Calculated properties

Crystal, Symmetry, System, Theory, Density of states within about 0.4 eV of the Fermi level [states/eV per atom]
Pd2AuZn3, P4/mmm, -, r2SCAN+SOC, 0.284
Mg14GaSn, Amm2, "neutral H interstitial, 32-atom cell", DFT (PBEsol), 0.383